[RPBE//r2SCAN+rVV10] amorphous HfO2 with 6.7×10¹⁴ F atoms/cm², reaction Hf* + F* + Sn(acac)2(g) → Hf(acac)* + SnF(acac)(g) at a top Hf atom (originally bonded to 5 F and 1 O), simulation cell with a 1.19 nm² cross-section parallel to the surface (remark: not checked against measurements; a state may be metastable; one patch of a glass that a learned potential made; the surface is metastable, as it has a lower form): reaction energy for uptake of the ligand = -0.42 eV
[DFT (r2SCAN)] a-InGaZnO (In:Ga:Zn = 5:1:6), H atom (neighbours Ga at 1.66 Å (which has 3 O), In at 1.88 Å (4 O); nearest O at 2.72 and 2.79 Å) at an O vacancy holding two H (charge 0; as two H on metals; the missing O was bonded to 2 In and 1 Ga; nearest metals Ga at 1.8 Å, In at 2.1 Å, Zn at 3.0 Å, In at 3.2 Å and Zn at 3.4 Å) (remark: such values missed their lab check, which had only other elements; a learned potential made the glass; includes a lasting rearrangement of the glass): ²H C_Q = 0.069 MHz, electric field gradient asymmetry parameter = 0.34
[DFT (PBEsol)] Ir in Fm-3m, substitutional Ag (Ir site) at the 1/2⟨110⟩ dislocation of 60° character, 1/2⟨110⟩(111) slip system, dislocation line along ⟨110⟩, one defect every 8.1 Å along the dislocation (remark: the same calculation in r2SCAN missed its lab check in other metals): Eb to the dislocation, positive if attractive = 0.81 eV
[r2SCAN+rVV10] a regular In-O bond near the interface of amorphous Al2O3 on bixbyite In2O3(001), 0.3 Å into the amorphous Al2O3 from interface 1, total charge 0, reaction: In-O + H2 → In-H + H-O (remark: one path at one site in one model; the bonds that change differ from those named; not checked against measurements): initial-state energy relative to the isolated neutral site and gas-phase H2 = 0.92 eV, ETS relative to neutral site + H2(g) = 1.15 eV
[rev-vdW-DF2] cyclo[CH(SiI)CHCHCHCH](a) → cyclo[CH(Si)CHCHCHCH](a) + I(a) step on a TaSi2(10-12) slab with Si termination (remark: the barrier may be too low, as DFT didn't follow the whole path): d(I–Si) at the transition state for the bond being cleaved = 3.61 Å, absolute value of the transition-state imaginary frequency, frozen slab = 12 cm^-1, q_Bader(ads) at the TS = -1.76 e, zero-point energy contribution to the forward activation barrier = -0.01 eV
[r2SCAN-D4/SMD//B3LYP-D4 with no outer waters] aqueous conversion of [ZrF(OH)(H2O)6]²⁺ (dodecahedral, singlet) to [ZrF(OH)(H2O)5]²⁺ (pentagonal bipyramidal, singlet), liquid water as the balancing species (remark: not checked against measurements): ΔG⦵ at 25 °C = -8.6 kJ mol⁻¹
[LAK on r2SCAN geometries] amorphous InGaZnO4 (a-InGaZnO4), Zn atom (neighbours O at 1.92 and 2.00 Å; nearest metal Zn at 2.74 Å; 1.84 Å from the defect) with the most spin in its sphere at an O vacancy (charge +1; the missing O was bonded to 1 Ga and 2 Zn; nearest metals Zn at 1.8 Å, Zn at 2.6 Å, Ga at 3.5 Å, Zn at 3.6 Å and Zn at 3.6 Å) (remark: not checked against measurements; a learned potential made the glass; it may ionize in a larger cell; the isotropic part lacks core polarization; this form is never the stable one in HSE06): isotropic HFCC of ⁶⁷Zn = 721 MHz, smallest-magnitude principal component of the zinc-67 hyperfine interaction = 712 MHz, intermediate-magnitude ⁶⁷Zn A-tensor principal component = 712 MHz, zinc-67 principal hyperfine parameter A of largest magnitude = 739 MHz
[DFT (LDA)] GaN with dual cation substitution by Sr (12.5%) and Ti (12.5%) in the layered-hexagonal (h-BN-type) phase, layers held planar, fully relaxed, single Ga36Sr6Ti6N48 SQS (remark: the same calculation in HSE06 missed its lab check): computed Eg (counting any defect levels) = 1.14 eV
[TASK on r2SCAN+rVV10 geometries] short-circuited SrIrO3/PbZr0.5Ti0.5O3/SrIrO3 (001) capacitor with a tetragonal P4mm film and SrO-terminated electrodes, 17 cation planes thick, ending in (Zr,Ti)O2, ordered alloy, cubic perovskite SrIrO3 strained to fit the film, abrupt single-domain model (remark: the same calculation in r2SCAN+rVV10 missed its lab check; sensitive to spin; a band edge is near the Fermi level in r2SCAN+rVV10, so carriers may spill into the film; includes any change in the interface's bonding): change in electron Schottky barrier height on polarization reversal (P away from minus toward the electrode) = 2.42 eV
[ωB97X-D3(BJ)] gaseous AgCl(C2H4)⁺, doublet, cation of: chloro(ethylene)silver: zero-point energy = 1.478 eV, lowest harmonic vibrational frequency = 50 cm^-1, highest harmonic frequency ω_max = 3257 cm^-1
[r2SCAN-D4//ωB97X-D3(BJ)] AsH⁺ + CF3 + 2e⁻ channel in electron ionization of gas-phase AsH(CF3) (remark: not checked against measurements): thermochemical threshold Eth(0 K) = 12.19 eV
[DD-r2SCAN] rutile GeO2 in P4_2/mnm, yttrium substitutional on germanium (YGe), ground-state structure at each charge state q (remark: not checked against measurements): Ω_rel at q = 0 = 16.4 Å^3
[r2SCAN+rVV10] ZrO2 in the tetragonal P42/nmc structure with Cd replacing 6.25% of the cations, charge-balanced by vacancies on 3.12% of the O sites, fully relaxed, single Zr30Cd2O62 SQS (remark: not checked against measurements): short lattice constant of the pseudocubic cell = 5.096 Å, bpc (apc ≤ bpc ≤ cpc) = 5.101 Å, largest pseudocubic lattice parameter = 5.178 Å
[DFT (r2SCAN)] CuAu-I ordered GaInAs2, pair made of a hydrogen interstitial and a hydrogen interstitial (H(i)–H(i)), ordered phase of the alloy, minimum-energy defect configuration at each q (remark: not checked against measurements): minimum principal component of the elastic dipole tensor for q = 0 (positive = expansive) = 2.4 eV, intermediate principal elastic dipole component, charge 0 (sign convention: positive = expansive) = 2.4 eV, maximum eigenvalue of the elastic dipole tensor Pij for q = 0 (positive = expansive) = 2.7 eV
[transition-state theory with Eckart tunneling on ωB97M-V//ωB97X-D3(BJ)] bimolecular gas-phase exchange HfF4 + SiH2Cl2 → HfHF3 + SiHCl2F (remark: not checked against measurements): log10 of the ratio of reaction rate to collision rate at 100 °C in the high-pressure limit = -14.4, log10 of the ratio of reaction rate to collision rate at 200 °C in the high-pressure limit = -12.5, log10 of the ratio of reaction rate to collision rate at 300 °C in the high-pressure limit = -11.3, log10 of the ratio of reaction rate to collision rate at 400 °C in the high-pressure limit = -10.4
[DFT (r2SCAN)] amorphous Ga2O3 (a-Ga2O3), O atom (bonded to 3 Ga at 1.86 to 1.96 Å) (the lower in coupling of 2 such), quenched sample no. 3, free of defects (remark: such values missed their lab check; a learned potential made the glass): ¹⁷O quadrupolar coupling constant C_Q = 4.93 MHz, electric field gradient asymmetry parameter = 0.44
[DFT (r2SCAN)] the asymmetric 8.9° tilt grain boundary about [111], (0 1 -1)/(1 5 -6) in fcc Rh (remark: a lower structure may exist): V_exc per unit area = 0.20 Å, minimum Rh-Rh internuclear distance = 2.44 Å
[r2SCAN+rVV10] clean (001) surface of germanium with 2×1 periodicity, reaction PH3(g) → PH2* + H* (dissociative adsorption; PH2 goes to the Ga atom and H to the Ge atom) at the two atoms of one dimer (bare Ge and bare Ga), cell cross-section 2.56 nm² parallel to the surface (remark: not checked against measurements; the adsorbed state is at another site): binding energy before reaction (negative if bound) = -1.05 eV
[transition-state theory on ωB97M-V//PBE0-D3(BJ)] gas-phase reaction In(NEtMe)3 + H2O → In(NEtMe)2(OH) + HNEtMe (remark: not checked against measurements; the saddle lies below the separated products; the reactants first form a complex; the barrier from the reactants' complex may be much higher; at the collision or kT/h limit): log10(k′/s⁻¹), with k′ the pseudo-first-order rate constant at 100 Pa co-reactant and 200 °C = 7.0
[scalar-relativistic LDA] neutral S atom interacting with a neutral Kr atom in vacuum, lowest-energy electronic solution found, vs. two non-interacting atoms (remark: not checked against measurements): interatomic potential at 0.2 Å = 10692.0 eV, interatomic potential at 0.25 Å = 6564.9 eV, interatomic potential at 0.3 Å = 4265.0 eV, interatomic potential at 0.35 Å = 2925.3 eV, interatomic potential at 0.4 Å = 2102.7 eV, interatomic potential at 0.45 Å = 1554.8 eV
[ωB97X-D3(BJ)] gaseous ZrCl4(thf)⁻, doublet, anion of: tetrachloro(tetrahydrofuran)zirconium: shortest Zr–Cl bond length (central atom to ligand) = 2.453 Å, maximum Zr–Cl distance (central atom to ligand) = 2.472 Å, interatomic distance d(Zr-O) = 2.363 Å, θ_min(Cl–Zr–Cl) = 94 deg, largest Cl–Zr–Cl bond angle = 128 deg, smallest Cl–Zr–O bond angle = 79 deg
[optB88-vdW//rev-vdW-DF2] the reaction SiHI* → SiI* + H* on Si-terminated C49-TiSi2(021) (axes a < c < b) (remark: not checked against measurements): ΔEr (each adsorbed species calculated separately) = -0.37 eV
[transition-state theory on optB88-vdW//r2SCAN+rVV10 (no better than guessing on published processes)] uncovered TiN(100) compared with amorphous SiO2 having an OH density of 4.1 nm⁻², initial uptake of dicarbonyl(methylcyclopentadienyl)(nitrosyl)molybdenum after the inhibitor butanethiol (100 Pa; a full layer wherever it stays), P_prec = 10 Pa (remark: r2SCAN+rVV10 missed its lab check on sticking probabilities; first steps on ideal surfaces, not a film's selectivity; one patch of a glass that a learned potential made; the slab has a lower form; this approach missed its lab check on selectivity; uptake on TiN(100) may be too low): log₁₀(r(TiN(100))/r(SiO2)), T = 250 °C = -34.8, log₁₀(r(TiN(100))/r(SiO2)), T = 350 °C = -29.6
[LDA + Landauer transport] Mn at the Σ11 (332)[1-10] symmetric tilt grain boundary in fcc Cu, substituting for Cu, 3.34 solute atoms per nm² (remark: the same calculation in r2SCAN missed its lab check on pure metals' clean boundaries; the functionals differ widely on the added resistance; what a magnetic solute adds depends strongly on the functional; may not be converged): solute-induced increase in specific grain boundary resistance = 0.106 fΩ m², RA = 0.284 fΩ m², mean probability of electron backscattering at the interface = 24.2 %, specific Landauer conductance (per unit area) = 0.8520 ×10¹⁵ S/m²
[DFT (r2SCAN)] Nb2N in P-31m, silver interstitial (Ag(i)): partial charge on silver from Bader analysis = -1.16 e, μ(Ag) = 0.0 Bohr magnetons, Ω_rel = 22.1 Å^3, nearest Ag–Nb separation = 2.42 Å
[B3LYP-D4/C-PCM] the second transition state in the aqueous cleavage of the Si-O bond of SiF3-OSi(CH3)3 (a cluster model of a silylated oxide or low-k film) by HF2⁻, 3 further explicit waters, etchant at 1 mol/L, associative path; at this point: Si-F forms and 4 H transfers: Si–O(leaving group) distance = 1.693 Å, unsigned wavenumber of the imaginary mode = 52 cm^-1, r(Si–F, forming) = 2.383 Å, angle between the forming bond and the leaving-group bond = 82 deg
[rev-vdW-DF2] W_2/ML-MoSe2 (ML = monolayer), without surface reaction (remark: the same calculation in r2SCAN+rVV10 missed its lab check; rests on an intact structure that is metastable against reacting with the surface): energy of the heaped or upright form less the flat-lying form = 0.16 eV
[DFT (r2SCAN)] a-InGaZnO (In:Ga:Zn = 1:4:1), O atom (bonded to 1 In and 2 Ga; 3.02 Å from the defect) at an O vacancy holding one H (charge +1; as H on metal; the missing O was bonded to 1 In and 2 Ga; nearest metals Zn at 2.0 Å, In at 2.3 Å, Ga at 2.7 Å, Ga at 3.1 Å and Ga at 3.4 Å) (remark: such values missed their lab check; a learned potential made the glass; includes a lasting rearrangement of the glass): ¹⁷O quadrupolar coupling constant C_Q = 6.25 MHz, electric field gradient asymmetry parameter = 0.41
[LAK] Na2Tl in C2221, r2SCAN structure, axes a < c < b: Fermi velocity averaged over the Fermi surface = 3.39 ×10⁵ m/s
[hybrid DFT (HSE06)] diamond cubic Si in Fd-3m, interstitial C next to interstitial N, charge 0, spin 1/2, about Cs symmetry: total spin population on the C atoms = 0.57 electrons, total spin population on the N atoms = 0.00 electrons, total spin population on the Si atoms = 0.44 electrons
[r2SCAN+rVV10] P21/c HfO2 containing clusters of neighboring substitutional Si atoms at an overall cation fraction of 12.5%, Hf28Si4O64 cell at its equilibrium lattice parameters (remark: not checked against measurements; the monoclinic phase is strongly distorted): BH = 188 GPa, GH = 82 GPa
[LAK on r2SCAN geometries] a-InGaZnO (In:Ga:Zn = 2:2:1), Ga atom (bonded to 4 O at 1.85 to 1.90 Å) (the lower in coupling of 2 such), quenched sample no. 7, free of defects (remark: such values missed their lab check; a learned potential made the glass): ⁷¹Ga quadrupole coupling constant (C_Q) = 11.3 MHz